r2SCAN+rVV10 predicts that trigonal ordered PtS0.5Se1.5 (#164) has a lattice constant a of 7.353 Å, a lattice constant c of 5.305 Å, a density of 8.813 g/cm³ and a mean distance to the nearest neighbour of 2.460 Å.

r2SCAN+D3(BJ) gives cubic BeZn3S4 (#215) a formation energy of -1.1 eV/atom.

rVV10 predicts that monoclinic RhClBr2 (#12) has a bulk modulus of 26 GPa.

PBEsol predicts that trigonal Rb6OTe2 (#164) (remark: without LO-TO splitting) has a highest zone-center phonon of 260 cm-1.

PBEsol predicts that cubic Rb2TiF6 (#225) (at the lattice parameters of Cs2TiF6) has a calculated band gap of 5.1 eV.

r2SCAN gives tetragonal TiPd2Sn (#139) a lowest optical phonon at the zone centre (negative if imaginary) of 104.1 cm⁻¹.

r2SCAN+D3(BJ) predicts that hexagonal NaAlAsH (#186) has a volume of 18 Å³/atom.

r2SCAN gives tetragonal Ta2CrIr (#123) (biaxially strained by -2.4% in the (001) plane) a strain normal to the (001) plane of 3.093 %.

r2SCAN gives orthorhombic NaInH4 (#63) a lattice constant a of 7.322 Å, a lattice constant b of 6.773 Å, a lattice constant c of 7.231 Å, a density of 2.627 g/cm³, a mean distance to the nearest neighbour of 1.849 Å and a mean distance from In to its 4 nearest neighbours of 1.768 Å.

r2SCAN gives tetragonal Mg4GeSe5 (#87) (remark: without LO-TO splitting) a highest zone-center phonon of 235 cm-1.

PBEsol gives monoclinic YBiO4 (#13) a transverse speed of sound in a polycrystal of 2.443 km/s and an elastic Debye temperature of 347.5 K.

PET-OMAD-S+D3(BJ) (machine-learned potential) predicts that zinc-blende GaSb has a mean lattice thermal conductivity at 300 K of 29.19 W/(m K) and a mean lattice thermal conductivity at 300 K with a single isotope of each element of 29.98 W/(m K). Measurements on it find a thermal conductivity of 0.32 W/(cm K) (zincblende, single crystal, 300 K).

r2SCAN predicts that tetragonal CuHg2AlS4 (#121) (at the lattice parameters of CuHg2AlSe4) has a mean distance to the nearest neighbour of 2.453 Å and a mean distance from the S site to its 4 nearest neighbours of 2.550 Å.

BLYP predicts that cubic Y3AlN (#221) has a volume of 23 Å³/atom.

PBEsol predicts that Mg2SSe (P-4m2) (remark: doubtful: the cell is unstable against strain in DFT) has an elastic constant C11 of 94.12 GPa, an elastic constant C12 of 6.05 GPa, an elastic constant C13 of 22.48 GPa, an elastic constant C33 of 165.1 GPa and an elastic constant C44 of -40.41 GPa.

MACE-MPA-0 (machine-learned potential) gives Nb2FeZn3 (R-3m) an elastic constant C44 of 78.96 GPa, a highest zone-centre vibration of the computed cell of 305.0 cm⁻¹, a Poisson's ratio (Hill average) of 0.296, a longitudinal speed of sound in a polycrystal of 5.284 km/s, a transverse speed of sound in a polycrystal of 2.842 km/s and an elastic Debye temperature of 385.1 K.

vdW-DF-C09 gives cubic Pt7In (#225) a calculated band gap of 0.0 eV.

r2SCAN predicts that PtSi2 (Fm-3m) has a density of 8.701 g/cm³, a mean distance to the nearest neighbour of 2.497 Å, a lattice constant a of 5.767 Å and a mean distance from the Si site to its 4 nearest neighbours of 2.497 Å.

HSE06+D3(BJ) gives monoclinic BiSbSe2Te (#11) (pressure: 1 GPa) a volume of 27 Å³/atom.

HSE06 predicts that YSH (P63/mmc) has a lowest optical phonon at the zone centre (negative if imaginary) of 127.4 cm⁻¹.

EAM (force field) gives monoclinic TaPt5 (#12) (biaxially strained by -1.5% in the (001) plane) (remark: without LO-TO splitting) a highest zone-center phonon of 162 cm-1.

HSE06 predicts that monoclinic ordered Cs0.5Rb0.5TlHgS2 (#3) has a calculated band gap of 2.2 eV.

MACE-MPA-0 (machine-learned potential) predicts that NbCrN (P4/nmm) (remark: without LO-TO splitting) has a highest zone-center phonon of 525 cm-1.

PBEsol predicts that B2NP (Pmc21) (remark: doubtful) has a mean electronic relative permittivity of 9.630 and a long-wavelength refractive index (mean over directions) of 3.103.

CAM-B3LYP gives monoclinic ZnGePSb (#9) a shear modulus (Hill average) of 47.20 GPa, a Young's modulus (Hill average) of 115.0 GPa, a highest zone-centre vibration of the computed cell of 378.0 cm⁻¹, a Poisson's ratio (Hill average) of 0.218, a longitudinal speed of sound in a polycrystal of 5.106 km/s and a transverse speed of sound in a polycrystal of 3.065 km/s.

r2SCAN predicts that rhombohedral RbICl2 (#166) has a mean electronic relative permittivity of 3.186, a long-wavelength refractive index (mean over directions) of 1.785 and a birefringence (extraordinary less ordinary index) of 0.482.

optB88-vdW predicts that orthorhombic ordered Sn0.25Si0.75 (#44) (uniaxial [001] strain of +0.8%) has a calculated band gap of 0.3 eV.

LDA gives trigonal Pb6STe5 (#164) a hole mass (harmonic mean over directions) of 0.078 m_e, a shear modulus (Hill average) of 31.53 GPa, a Young's modulus (Hill average) of 78.44 GPa, an elastic constant C11 of 91.46 GPa and an elastic constant C12 of 23.82 GPa.

PET-MAD-S 1.6 (machine-learned potential) predicts that rhombohedral ordered In0.25Al0.75P0.25Sb0.75 (#160) has an elastic constant C44 of 23.13 GPa, a Poisson's ratio (Hill average) of 0.285, a Vickers hardness (empirical estimate) of 4.046 GPa, a longitudinal speed of sound in a polycrystal of 4.543 km/s, a transverse speed of sound in a polycrystal of 2.492 km/s and an elastic Debye temperature of 270.9 K.

HSE06 gives orthorhombic Li2MgBr3Cl (#38) an electron effective mass of 0.34 m_e.

MACE-MPA-0+D3(BJ) (machine-learned potential) predicts that monoclinic Ba2CuAgCd2S5 (#8) has a lowest optical phonon at the zone centre (negative if imaginary) of 41.65 cm⁻¹.

SevenNet-0 (machine-learned potential) gives orthorhombic ordered Zr0.5Ti0.5S2 (#74) a formation energy of -1.4 eV/atom.